First-principles data

r2SCAN+rVV10 predicts that a substrate-free Hf$_{0.5}$Zr$_{0.5}$O$_2$ film with a thickness of 6 cation layers, cut parallel to the (001) plane of the polar Pca21 crystal (polar axis c, Hf and Zr in alternate planes, 1×2 cell, with 2 × (OH⁻ added on the positive face and H⁺ added on the negative face), doped with 1 Y for Hf and 1 interstitial H per 53 Å² cell, dopants in the outermost cation layer at the polarization's positive face) (remark: not checked against measurements; includes a lasting rearrangement of the host) has a site-averaged yttrium effective coordination number of 4.8, an average bond length around yttrium of 2.239 angstrom, a mean QTAIM charge of Y of 2.25 e, a nearest Y–H separation of 4.73 angstrom and an avg. bond-vector change (far from dopants) of 0.01 angstrom.
r2SCAN+rVV10 gives a substrate-free ZrO$_2$ film 6 cation layers thick, cut parallel to the (101) plane of the tetragonal P42/nmc crystal (indexed on a 3.6 × 3.6 × 5.2 Å cell, with 2 H2O taken up on each face, doped with 2 Y for Zr and 1 O vacancy per 45 Å² cell, dopants in the outermost cation layer) (remark: not checked against measurements) a site-averaged yttrium effective coordination number of 6.8, an average bond length around yttrium of 2.306 angstrom, a mean QTAIM charge of Y of 2.26 e, a shortest Y–Y distance of 3.58 angstrom, a separation of the closest Y–V_O pair of 2.22 angstrom and an avg. bond-vector change (far from dopants) of 0.01 angstrom.